First-principles data

Ag2MgGaTe4 (space group I-4) was studied in r2SCAN+rVV10, where its elastic constant C11 equals 51.2 GPa, its elastic constant C12 equals 42.5 GPa, its elastic constant C13 equals 42.5 GPa, its elastic constant C33 equals 51.8 GPa, its elastic constant C44 equals 11.3 GPa and its elastic constant C66 equals 12.8 GPa. PtRhSe4 (space group P2/m) was studied in r2SCAN+rVV10, where its elastic constant C11 equals 69.7 GPa, its elastic constant C12 equals 35.8 GPa, its elastic constant C13 equals 35.4 GPa, its elastic constant C22 equals 171 GPa, its elastic constant C23 equals 67.1 GPa and its elastic constant C33 equals 169 GPa. ZrTiSb (space group I4/mmm) was studied in DFT-r2SCAN, where its elastic constant C11 equals 162 GPa, its elastic constant C12 equals 96.2 GPa, its elastic constant C13 equals 88.6 GPa, its elastic constant C33 equals 209 GPa, its elastic constant C44 equals 40.1 GPa and its elastic constant C66 equals 117 GPa. Within DFT-r2SCAN, Y2Co2In (space group Immm) is found to have an elastic constant C11 of 116 GPa, an elastic constant C12 of 49.7 GPa, an elastic constant C13 of 69.0 GPa, an elastic constant C22 of 121 GPa, an elastic constant C23 of 34.9 GPa and an elastic constant C33 of 103 GPa. ordered Ba0.2Ca0.8Te (space group C2/m) was studied in r2SCAN+rVV10, where its elastic constant C46 equals -8.1 GPa. Mg2Pd4Cu3 (space group C2/m) was studied in DFT-r2SCAN, where its elastic constant C46 equals -4.0 GPa. Within DFT-r2SCAN, Sr2InGe (space group Amm2) is found to have an elastic constant C44 of 22.4 GPa, an elastic constant C55 of 27.2 GPa and an elastic constant C66 of 35.0 GPa. CaRu2GeC (space group Cmcm) was studied in DFT-r2SCAN, where its elastic constant C44 equals 39.0 GPa, its elastic constant C55 equals 72.5 GPa and its elastic constant C66 equals 58.8 GPa. MnGa2MoO6 (space group C2/c) was studied in r2SCAN+U, where its elastic constant C46 equals 9.4 GPa. Within DFT-r2SCAN, Pd6AuSn (space group P4/mmm) is found to have an elastic constant C11 of 196 GPa, an elastic constant C12 of 156 GPa, an elastic constant C13 of 159 GPa, an elastic constant C33 of 204 GPa, an elastic constant C44 of 70.7 GPa and an elastic constant C66 of 51.8 GPa. Within DFT-r2SCAN, LuNbN2 (space group P63/mmc) is found to have an elastic constant C11 of 499 GPa, an elastic constant C12 of 146 GPa, an elastic constant C13 of 128 GPa, an elastic constant C33 of 547 GPa and an elastic constant C44 of 189 GPa. TiTa2Si (space group Cmcm) was studied in DFT-r2SCAN, where its elastic constant C11 equals 246 GPa, its elastic constant C12 equals 101 GPa, its elastic constant C13 equals 143 GPa, its elastic constant C22 equals 325 GPa, its elastic constant C23 equals 132 GPa and its elastic constant C33 equals 311 GPa. iron(II) titanate (space group P1) was studied in r2SCAN+U, where its elastic constant C45 equals 1.2 GPa, its elastic constant C46 equals 6.2 GPa and its elastic constant C56 equals -0.2 GPa. ordered HfGe0.5Si0.5 (space group Amm2) was studied in DFT-r2SCAN, where its elastic constant C44 equals 76.6 GPa, its elastic constant C55 equals 62.8 GPa and its elastic constant C66 equals 155 GPa. Within DFT-r2SCAN, Y7S8 (space group Fm-3m) is found to have an elastic constant C11 of 205 GPa, an elastic constant C12 of 24.8 GPa and an elastic constant C44 of 37.3 GPa. Within r2SCAN+U, BaInCrF6 (space group P3m1) is found to have an elastic constant C11 of 87.5 GPa, an elastic constant C12 of 46.2 GPa, an elastic constant C13 of 31.5 GPa, an elastic constant C33 of 57.8 GPa, an elastic constant C44 of 20.5 GPa and an elastic constant C14 of -1.8 GPa. Within DFT-r2SCAN, ScNiRuIn (space group F-43m) is found to have an elastic constant C11 of 219 GPa, an elastic constant C12 of 118 GPa and an elastic constant C44 of 83.7 GPa. Within DFT-r2SCAN, Ca2Rh3As (space group R-3m) is found to have an elastic constant C11 of 211 GPa, an elastic constant C12 of 75.8 GPa, an elastic constant C13 of 86.0 GPa, an elastic constant C33 of 223 GPa, an elastic constant C44 of 34.6 GPa and an elastic constant C14 of 6.5 GPa. Within DFT-r2SCAN, Ti3C (space group Immm) is found to have an elastic constant C11 of 304 GPa, an elastic constant C12 of 89.0 GPa, an elastic constant C13 of 41.8 GPa, an elastic constant C22 of 344 GPa, an elastic constant C23 of 82.5 GPa and an elastic constant C33 of 256 GPa. MnTeF2 (space group R-3m) was studied in r2SCAN+U+rVV10 (remark: elastically unstable), where its elastic constant C11 equals 80.2 GPa, its elastic constant C12 equals 56.3 GPa, its elastic constant C13 equals 6.0 GPa, its elastic constant C33 equals 21.1 GPa, its elastic constant C44 equals -3.4 GPa and its elastic constant C14 equals 0.3 GPa. Within DFT-r2SCAN, Rb2NaNpF6 (space group P-1) is found to have an elastic constant C45 of 0.2 GPa, an elastic constant C46 of -0.3 GPa and an elastic constant C56 of 2.8 GPa. Ca2Pd2Cd (space group Immm) was studied in DFT-r2SCAN, where its elastic constant C11 equals 113 GPa, its elastic constant C12 equals 70.8 GPa, its elastic constant C13 equals 41.9 GPa, its elastic constant C22 equals 112 GPa, its elastic constant C23 equals 33.0 GPa and its elastic constant C33 equals 86.7 GPa. Within DFT-r2SCAN, LaTm3S6 (space group P21/m) is found to have an elastic constant C44 of 42.2 GPa, an elastic constant C55 of 38.4 GPa, an elastic constant C66 of 30.0 GPa, an elastic constant C15 of 0.9 GPa, an elastic constant C25 of -0.6 GPa and an elastic constant C35 of -10.7 GPa. Ca7Ge2NbN9 (space group P21/m) was studied in DFT-r2SCAN, where its elastic constant C46 equals 11.3 GPa. Within DFT-r2SCAN, Ca3Ni4In2 (space group C2/m) is found to have an elastic constant C46 of 3.6 GPa. Cs2NaScSb2 (space group Ibam) was studied in r2SCAN+rVV10, where its elastic constant C11 equals 38.5 GPa, its elastic constant C12 equals 14.0 GPa, its elastic constant C13 equals 5.8 GPa, its elastic constant C22 equals 31.7 GPa, its elastic constant C23 equals 13.8 GPa and its elastic constant C33 equals 45.7 GPa. Ba2LaInTe5 (space group Cmc21) was studied in r2SCAN+rVV10, where its elastic constant C11 equals 67.3 GPa, its elastic constant C12 equals 18.8 GPa, its elastic constant C13 equals 27.3 GPa, its elastic constant C22 equals 43.2 GPa, its elastic constant C23 equals 21.5 GPa and its elastic constant C33 equals 44.6 GPa. Sr2Ru7O18 (space group P-1) was studied in DFT-r2SCAN, where its elastic constant C44 equals 82.8 GPa, its elastic constant C55 equals 56.3 GPa, its elastic constant C66 equals 75.7 GPa, its elastic constant C14 equals 9.5 GPa, its elastic constant C15 equals -20.9 GPa and its elastic constant C16 equals -8.9 GPa. Within DFT-r2SCAN, ZrNF (space group P21/c) is found to have an elastic constant C44 of 59.8 GPa, an elastic constant C55 of 45.1 GPa, an elastic constant C66 of 55.7 GPa, an elastic constant C15 of 45.0 GPa, an elastic constant C25 of 9.7 GPa and an elastic constant C35 of -27.2 GPa. Ba3Ag4Au2 (space group C2/m) was studied in DFT-r2SCAN, where its elastic constant C46 equals 1.9 GPa. Within r2SCAN+rVV10, MnCrSe4 (space group P2/m) is found to have an elastic constant C46 of -6.2 GPa. Within r2SCAN+rVV10, AgHgSI (space group P212121) is found to have an elastic constant C44 of 6.3 GPa, an elastic constant C55 of 3.7 GPa and an elastic constant C66 of 7.0 GPa.